Relaxed structures from a DFT study of C on O's site next to Ga on Zr's site in ZrO2 (P21/c); on the O site with 3 Zr at 2.05 to 2.16 Å

They can include metastable forms, forms that only their symmetry keeps from distorting, and reference structures, such as a clean host or a free molecule. Many lattices were held, and may come from another functional. Learned potentials proposed many of the starting structures, and made any amorphous part.

A supercell with the defect (1 C, 1 Ga, 95 O and 47 Zr atoms, charge +3), relaxed in r2SCAN:
144
Lattice="-4.2917 -10.4497 -5.2508 4.2917 -10.4497 5.2508 -11.1685 5.2249 5.2802" pbc="T T T"
Zr -3.359 -10.203 -3.706
O -4.965 -9.099 -2.747
O -4.477 -11.788 -2.527
O -4.478 -6.561 -2.528
O -2.644 -14.828 -1.797
O -7.774 -9.557 -1.843
O -2.64 -9.57 -1.803
O -2.637 -4.283 -1.812
Zr -6.058 -10.659 -1.533
Zr -6.094 -5.494 -1.541
Zr -3.827 -13.279 -1.103
Zr -8.983 -8.074 -1.086
Zr -3.839 -8.04 -1.104
O -2.067 -17.519 -0.887
O -7.249 -12.156 -0.788
O -2.092 -12.213 -0.837
O -12.405 -6.984 -0.803
O -7.279 -6.952 -0.775
O -2.114 -6.922 -0.818
O -0.097 -19.58 -0.078
O -5.4 -14.419 -0.102
O -0.19 -14.373 -0.111
O -10.547 -9.192 -0.079
O -5.395 -9.183 -0.118
O -0.303 -9.145 -0.123
O -10.553 -3.952 -0.086
O -5.446 -3.986 -0.109
O -0.267 -3.926 -0.128
O -4.901 -11.721 0.105
O -10.081 -6.501 0.138
O -4.926 -6.492 0.108
O -3.057 -3.452 0.745
O -3.084 -13.945 0.818
O -8.199 -8.753 0.808
O -3.078 -8.678 0.822
O -8.206 -3.531 0.805
O -13.315 -3.447 0.884
Zr -1.324 -18.089 1.081
Zr -1.376 -12.875 1.079
Zr -6.471 -12.83 1.112
Zr -11.634 -7.638 1.125
Zr -6.489 -7.625 1.115
Zr -1.39 -7.544 1.096
Zr -11.604 -2.386 1.148
Zr -6.509 -2.41 1.129
Zr -1.298 -2.406 1.129
Zr 0.634 -10.177 1.413
Zr -4.269 -15.463 1.547
Zr 0.914 -15.438 1.532
Zr -4.24 -10.228 1.506
Zr -4.263 -4.984 1.519
Zr 0.913 -5.019 1.529
Zr -4.26 0.203 1.533
Zr -9.4 -10.223 1.559
Zr -9.402 -5.018 1.553
O -2.544 -16.594 1.795
O -2.488 -11.288 1.784
O -12.82 -6.103 1.827
O -2.536 -6.048 1.813
O -2.518 -0.898 1.785
O -7.686 -11.341 1.867
O -7.723 -6.184 1.92
O -7.681 -0.925 1.877
O -0.721 -14.368 2.507
O -5.845 -14.334 2.533
O -5.802 -9.1 2.521
O -0.679 -9.049 2.507
O -5.828 -3.878 2.523
O -0.675 -3.852 2.507
O -5.842 1.32 2.537
O -10.976 -9.121 2.55
O -10.966 -3.897 2.552
O -5.325 -11.793 2.735
O -0.212 -11.84 2.678
O -5.333 -6.551 2.733
O -5.355 -17.032 2.753
O -10.491 -11.784 2.772
O -10.496 -6.585 2.772
O -0.218 -6.532 2.753
O -10.492 -1.368 2.782
O -5.341 -1.341 2.766
O -3.5 -14.804 3.423
O -3.482 -9.582 3.444
O -8.624 -4.3 3.443
O -3.492 -4.312 3.425
O -8.706 -14.863 3.503
O -8.596 -9.489 3.488
O -8.632 0.843 3.482
O 1.348 -9.984 3.58
Zr -12.067 -10.664 3.749
Zr -6.881 -10.665 3.716
Zr -1.792 -10.687 3.746
Zr -12.098 -5.455 3.711
Zr -1.786 -5.409 3.737
Zr -6.923 -15.899 3.764
Zr -6.91 -5.424 3.752
Zr -12.084 -0.203 3.751
Zr -6.91 -0.242 3.785
C 2.254 -10.83 3.893
Zr 0.302 -13.359 4.13
Zr -4.628 -8.032 4.121
Zr -4.69 -13.298 4.157
Zr -9.757 -13.201 4.196
Zr -9.815 -8.019 4.199
Zr 0.4 -7.97 4.216
Zr -9.834 -2.835 4.175
Zr -4.675 -2.808 4.165
Zr -9.818 2.36 4.173
O -2.962 -12.192 4.443
O 1.963 -11.981 4.358
O -2.922 -6.962 4.439
O -8.059 -12.155 4.476
O -8.128 -1.766 4.526
O -8.19 -6.757 4.714
O -6.25 -9.156 5.149
O -1.126 -9.19 5.154
O -6.243 -3.953 5.16
O -5.722 -6.504 5.336
O -10.94 -11.682 5.384
O -5.741 -11.699 5.378
O -0.654 -11.745 5.367
O -0.604 -6.525 5.37
O -10.967 -6.449 5.369
O -10.933 -1.263 5.401
O -5.785 -1.279 5.41
O -10.9 3.952 5.365
O 1.24 -8.747 6.019
O -3.937 -8.719 6.079
O -3.902 -3.485 6.077
O -9.085 1.72 6.083
O -9.076 -8.576 6.193
O -9.063 -3.69 6.189
Zr -7.198 -7.76 6.294
Zr -2.209 -7.646 6.392
Zr -7.345 -2.417 6.406
Zr -5.06 -5 6.742
Zr -5.063 -10.272 6.812
O -8.513 -11.271 7.077
O -3.377 -6.106 7.076
O -8.548 -0.91 7.098
O -6.64 -9.147 7.79
O -6.629 -3.876 7.793
O -6.301 -6.581 7.906
Ga -7.027 -5.262 9.099
